Simulation summary

* amorphous In-Ga oxide (In:Ga = 1:2), O atom (bonded to 1 In and 2 Ga at 1.81 to 2.20 Å) (the lower in coupling of 2 such), defect-free, quenched sample 6: HSE06 on r²SCAN geometries (remark: such values missed their lab check; a learned potential made the glass) ¹⁷O C_Q 5.25 MHz
* amorphous phase of In-Ga-Zn-O with 2:3:1 cation stoichiometry, O atom (bonded to 2 In and 1 Ga; 3.89 Å from the defect) at an O vacancy (charge +2; the missing O was bonded to 4 In; nearest metals In at 2.0 Å, In at 2.3 Å, In at 2.3 Å, In at 2.4 Å and Ga at 3.8 Å): HSE06 on r²SCAN geometries (remark: such values missed their lab check; a learned potential made the glass; includes a lasting rearrangement of the glass) ¹⁷O C_Q 5.29 MHz
* amorphous Ga-Zn oxide (Ga:Zn = 1:1), O atom (bonded to 2 Ga and 1 Zn; 3.99 Å from the defect) at an O vacancy (charge +2; the missing O was bonded to 2 Ga and 2 Zn; nearest metals Ga at 1.8 Å, Ga at 2.0 Å, Zn at 2.1 Å, Zn at 2.6 Å and Zn at 3.4 Å): DFT-r2SCAN (remark: such values missed their lab check; a learned potential made the glass) ¹⁷O C_Q 5.79 MHz, electric-field-gradient (EFG) asymmetry η 0.19
* amorphous phase of In-Ga-Zn-O with 10:1:1 cation stoichiometry, O atom (bonded to 2 In and 1 Ga; 2.81 Å from the defect) at an O vacancy holding two H (charge +2; as one H on metal and a hydroxyl; the missing O was bonded to 2 Ga and 1 Zn; nearest metals Ga at 1.8 Å, Zn at 1.9 Å, Ga at 2.8 Å, Ga at 3.2 Å and In at 3.5 Å): HSE06 on r²SCAN geometries (remark: such values missed their lab check; a learned potential made the glass) ¹⁷O C_Q 4.01 MHz
* amorphous In-Ga-Zn oxide (In:Ga:Zn = 1:1:4), O atom (bonded to 1 In and 3 Zn; 3.20 Å from the defect) at an O vacancy (charge 0; the missing O was bonded to 4 Zn; nearest metals Zn at 1.6 Å, Zn at 1.7 Å, Zn at 1.8 Å, Zn at 1.8 Å and Ga at 3.5 Å): LAK on r²SCAN geometries (remark: such values missed their lab check; a learned potential made the glass) ¹⁷O C_Q -1.95 MHz
* amorphous-phase In$_{2}$O$_{3}$, O atom (bonded to 4 In; 3.04 Å from the defect) at an O vacancy (charge 0; the missing O was bonded to 4 In; nearest metals In at 1.9 Å, In at 2.0 Å, In at 2.4 Å, In at 2.5 Å and In at 3.6 Å): LAK on r²SCAN geometries (remark: such values missed their lab check; a learned potential made the glass; it may ionize in a larger cell) ¹⁷O C_Q 1.48 MHz
* amorphous phase of In-Ga-Zn-O with 3:2:1 cation stoichiometry, O atom (bonded to 3 In and 1 Zn; 3.16 Å from the defect) at interstitial H (charge -1; as H on metal; nearest metals In at 1.8 Å, Zn at 2.1 Å, Ga at 2.7 Å, Zn at 3.1 Å and Ga at 3.5 Å): HSE06 on r²SCAN geometries (remark: such values missed their lab check; a learned potential made the glass; usually not the lowest form at this charge) ¹⁷O C_Q 2.53 MHz
* non-crystalline In-Ga oxide of metal composition In:Ga = 1:1, O atom (bonded to 3 In and 1 Ga; 3.74 Å from the defect) at an O vacancy (charge 0; the missing O was bonded to 3 In and 1 Ga; nearest metals Ga at 1.6 Å, In at 2.1 Å, In at 2.6 Å, In at 2.6 Å and Ga at 3.6 Å): HSE06 on r²SCAN geometries (remark: such values missed their lab check; a learned potential made the glass) ¹⁷O C_Q -1.71 MHz
* amorphous In-Ga oxide (In:Ga = 2:1), O atom (bonded to 3 In and 1 Ga; 3.54 Å from the defect) at interstitial H (charge -1; as H on metal; nearest metals In at 1.9 Å, In at 1.9 Å, Ga at 2.6 Å, In at 3.2 Å and Ga at 3.3 Å): DFT-r2SCAN (remark: such values missed their lab check; a learned potential made the glass; usually not the lowest form at this charge; includes a lasting rearrangement of the glass) ¹⁷O C_Q -2.57 MHz, electric-field-gradient (EFG) asymmetry η 0.50
* non-crystalline In-Zn oxide of metal composition In:Zn = 1:3, O atom (bonded to 1 In and 3 Zn; 3.44 Å from the defect) at interstitial H (charge -1; as a hydroxyl; nearest metals Zn at 2.3 Å, Zn at 2.5 Å, Zn at 2.7 Å, In at 2.7 Å and In at 2.7 Å): HSE06 on r²SCAN geometries (remark: such values missed their lab check; a learned potential made the glass; it may ionize in a larger cell; metals trap two of the electrons, and in HSE06 such forms are almost never as stable as charge +1) ¹⁷O C_Q -1.49 MHz
* amorphous phase of In-Ga-Zn-O with 5:1:3 cation stoichiometry, O atom (bonded to 2 In and 2 Zn at 1.98 to 2.35 Å), defect-free quenched configuration #5: DFT-r2SCAN (remark: such values missed their lab check; a learned potential made the glass) ¹⁷O C_Q 2.88 MHz, electric-field-gradient (EFG) asymmetry η 0.23
* non-crystalline In-Zn oxide of metal composition In:Zn = 1:2, O atom (bonded to 2 In and 2 Zn; 2.87 Å from the defect) (the higher in coupling of 2 such) at an O vacancy holding one H (charge -1; as H on metal; the missing O was bonded to 2 In and 2 Zn; nearest metals Zn at 1.9 Å, In at 2.1 Å, Zn at 2.4 Å, In at 2.5 Å and Zn at 2.9 Å): LAK on r²SCAN geometries (remark: such values missed their lab check; a learned potential made the glass; it may ionize in a larger cell; metals trap two of the electrons, and in HSE06 such forms are almost never as stable as charge +1; includes a lasting rearrangement of the glass) ¹⁷O C_Q 2.87 MHz
* non-crystalline In-Zn oxide of metal composition In:Zn = 1:5, O atom (bonded to 2 In and 2 Zn at 1.98 to 2.40 Å), defect-free quenched configuration #6: HSE06 on r²SCAN geometries (remark: such values missed their lab check; a learned potential made the glass) ¹⁷O C_Q 2.92 MHz
* non-crystalline Ga-Zn oxide of metal composition Ga:Zn = 2:1, O atom (bonded to 2 Ga and 1 Zn; to 2 Ga without the defect; 3.46 Å from the defect) at an O vacancy holding one H (charge -1; as H on metal; the missing O was bonded to 2 Ga and 1 Zn; nearest metals Ga at 1.8 Å, Ga at 1.9 Å, Ga at 3.1 Å, Ga at 3.1 Å and Zn at 3.3 Å): DFT-r2SCAN (remark: such values missed their lab check; a learned potential made the glass; metals trap two of the electrons) ¹⁷O C_Q 5.76 MHz, electric-field-gradient (EFG) asymmetry η 0.15
* amorphous Ga-Zn oxide (Ga:Zn = 5:1), O atom (bonded to 3 Ga and 1 Zn; 2.39 Å from the defect) at an O vacancy holding one H (charge +1; as H on metal; the missing O was bonded to 3 Ga; nearest metals Ga at 1.7 Å, Ga at 2.7 Å, Ga at 2.8 Å, Ga at 3.1 Å and Ga at 3.4 Å): DFT-r2SCAN (remark: such values missed their lab check; a learned potential made the glass) ¹⁷O C_Q 4.56 MHz, electric-field-gradient (EFG) asymmetry η 0.48
* amorphous-phase Ga$_{2}$O$_{3}$, O atom (bonded to 3 Ga; 3.63 Å from the defect) at interstitial H (charge +1; as a hydroxyl; nearest metals Ga at 2.3 Å, Ga at 2.4 Å, Ga at 2.7 Å, Ga at 2.7 Å and Ga at 3.0 Å): HSE06 on r²SCAN geometries (remark: such values missed their lab check; a learned potential made the glass) ¹⁷O C_Q 5.13 MHz
* amorphous Ga-Zn oxide (Ga:Zn = 1:2), O atom (bonded to 1 Ga and 2 Zn at 1.82 to 1.97 Å), defect-free, quenched sample 6: HSE06 on r²SCAN geometries (remark: such values missed their lab check; a learned potential made the glass) ¹⁷O C_Q 3.95 MHz
* amorphous phase of In-Ga-Zn-O with 1:4:1 cation stoichiometry, O atom (bonded to 3 Ga at 1.90 to 1.94 Å), defect-free quenched configuration #7: HSE06 on r²SCAN geometries (remark: such values missed their lab check; a learned potential made the glass) ¹⁷O C_Q 5.66 MHz
* amorphous phase of In-Ga-Zn-O with 1:2:1 cation stoichiometry, O atom (bonded to 1 In, 1 Ga and 1 Zn; 2.78 Å from the defect) at an O vacancy with one H 2.3 Å away (charge -1; as H on metal; the missing O was bonded to 1 In, 2 Ga and 1 Zn; the metals nearest to the vacant site are Ga at 1.6 Å, In at 1.7 Å, Ga at 2.5 Å, Zn at 2.6 Å and In at 3.7 Å): DFT-r2SCAN (remark: such values missed their lab check; a learned potential made the glass; metals trap two of the electrons, and in HSE06 such forms are almost never as stable as charge +1) ¹⁷O C_Q 4.16 MHz, electric-field-gradient (EFG) asymmetry η 0.48
* non-crystalline In-Ga oxide of metal composition In:Ga = 1:5, O atom (neighbours Ga at 1.92 Å (which has 5 O), Ga at 1.94 Å (5 O), In at 2.11 Å (5 O), Ga at 2.18 Å (5 O); 2.43 Å from the defect) at an O vacancy holding two H (charge 0; as two H on metals; the missing O was bonded to 1 In and 2 Ga; nearest metals Ga at 2.0 Å, In at 2.0 Å, Ga at 2.4 Å, Ga at 3.0 Å and Ga at 3.2 Å): HSE06 on r²SCAN geometries (remark: such values missed their lab check; a learned potential made the glass) ¹⁷O C_Q -2.34 MHz, electric-field-gradient (EFG) asymmetry η 0.89
* non-crystalline Ga-Zn oxide of metal composition Ga:Zn = 1:5, O atom (bonded to 1 Ga and 2 Zn; 2.99 Å from the defect) at interstitial H (charge -1; as a hydroxyl; nearest metals Ga at 2.3 Å, Zn at 2.6 Å, Zn at 2.7 Å, Ga at 2.7 Å and Ga at 3.4 Å): HSE06 on r²SCAN geometries (remark: such values missed their lab check; a learned potential made the glass; metals trap two of the electrons, and in HSE06 such forms are almost never as stable as charge +1) ¹⁷O C_Q 5.27 MHz
* amorphous phase of In-Ga-Zn-O with 1:1:2 cation stoichiometry, O atom (bonded to 2 In and 2 Zn at 1.90 to 2.39 Å), defect-free quenched configuration #8: HSE06 on r²SCAN geometries (remark: such values missed their lab check; a learned potential made the glass) ¹⁷O C_Q 2.27 MHz
* amorphous phase of In-Ga-Zn-O with 1:3:2 cation stoichiometry, O atom (bonded to 2 Ga and 1 Zn; 3.59 Å from the defect) at an O vacancy (charge 0; the missing O was bonded to 1 Ga and 3 Zn; nearest metals Zn at 1.2 Å, Ga at 1.4 Å, Zn at 3.0 Å, Zn at 3.2 Å and Ga at 3.2 Å): HSE06 on r²SCAN geometries (remark: such values missed their lab check; a learned potential made the glass; includes a lasting rearrangement of the glass) ¹⁷O C_Q 5.45 MHz
* amorphous In-Zn oxide (In:Zn = 1:1), O atom (bonded to 2 In and 2 Zn; 2.82 Å from the defect) at interstitial H (charge -1; as H on metal; nearest metals Zn at 1.6 Å, In at 1.9 Å, Zn at 2.2 Å, In at 3.2 Å and In at 3.2 Å): DFT-r2SCAN (remark: such values missed their lab check; a learned potential made the glass; usually not the lowest form at this charge) ¹⁷O C_Q 1.78 MHz, electric-field-gradient (EFG) asymmetry η 0.72